Computed values

r2SCAN meta-GGA gives tetragonal Mg₃AgAu₂ [P4/mmm, no. 123] a bulk modulus B of 84 GPa.
r2SCAN+rVV10 predicts that BaAgP [P-6m2] has a bulk modulus B of 59 GPa.
r2SCAN meta-GGA gives monoclinic potassium dinitramide [P2₁/c, no. 14] a bulk modulus B of 19 GPa.
r2SCAN+rVV10 gives monoclinic BiAlSe₂ [C2/c, no. 15] a bulk modulus B of 66 GPa.
r2SCAN+rVV10 gives rhombohedral V₄MoSe₉S [R3m, no. 160] a bulk modulus B of 45 GPa.
r2SCAN meta-GGA predicts that trigonal Ca₃Au₂Zn₂As₄ [P3̄m1, no. 164] has a bulk modulus B of 67 GPa.
r2SCAN meta-GGA predicts that hexagonal Co₃Ru [P6̄m2, no. 187] has a bulk modulus B of 241 GPa.
r2SCAN meta-GGA predicts that hexagonal Zr₄C₂SbTe [P6̄m2, no. 187] has a bulk modulus B of 144 GPa.
r2SCAN+rVV10 gives rhombohedral Y₂CBr₂ [R3̄m, no. 166] a bulk modulus B of 41 GPa.
r2SCAN meta-GGA predicts that monoclinic Ni₅As [C2/m, no. 12] has a bulk modulus B of 196 GPa.
r2SCAN meta-GGA predicts that orthorhombic Ir₂AuZn₃ [Cmmm, no. 65] has a bulk modulus B of 198 GPa.
r2SCAN meta-GGA gives hexagonal Nb₄GeC₃ [P6₃/mmc, no. 194] a bulk modulus B of 238 GPa.
r2SCAN meta-GGA predicts that monoclinic ordered NiGe₀.₇₅Si₀.₂₅ [P2₁/m, no. 11] has a bulk modulus B of 156 GPa.
r2SCAN meta-GGA gives TmNi4As2 [P42/mnm] a bulk modulus B of 165 GPa.
r2SCAN meta-GGA predicts that cubic Ba₆Mg₂₃ [Fm3̄m, no. 225] has a bulk modulus B of 26 GPa.
r2SCAN meta-GGA gives tetragonal La₂CoInGa [P4/mmm, no. 123] a bulk modulus B of 60 GPa.
r2SCAN+rVV10 predicts that tetragonal C₂₄H₂₀AlCl₄P [I4̄, no. 82] has a bulk modulus B of 12 GPa.
r2SCAN meta-GGA gives CaRh3C [Pm-3m] a bulk modulus B of 186 GPa.
r2SCAN meta-GGA gives natisite-type Na₂TiGeO₅ a bulk modulus B of 94 GPa.
r2SCAN meta-GGA predicts that monoclinic Pb₃(SeO₃)₂Cl₂ [C2/c, no. 15] has a bulk modulus B of 31 GPa.
r2SCAN meta-GGA gives orthorhombic Sr₂Rh₅Ge₄ [Fmmm, no. 69] a bulk modulus B of 115 GPa.
r2SCAN meta-GGA gives rhombohedral Ti₃Nb₃Sn₂ [R32, no. 155] a bulk modulus B of 143 GPa.
r2SCAN+U predicts that tetragonal BiNiTaO₆ [P4₂nm, no. 102] has a bulk modulus B of 176 GPa.
r2SCAN meta-GGA predicts that tetragonal CaMnCoC₂ [I4̄m2, no. 119] has a bulk modulus B of 119 GPa.